Computed values

NbWS2Se2, 2D slab, -0.5% uniaxial strain along a shortest lattice vector / DFT-PBEsol / transverse strain in the plane 0.130 %